NbGaCaSrO6 (space group I-4); MACE-MPA-0 (machine-learned potential) (remark: without LO-TO splitting); highest optical phonon frequency at Γ: 771 1/cm